Crystal & Case & Method & Remark & BE of occupied level 6 (levels counted from the highest, degeneracies grouped) [eV] \\
\hline
gaseous BH2Me & name: methylborane & G0W0@ωB97X-D3(BJ)//ωB97X-D3(BJ) & not checked against measurements & 23.1 \\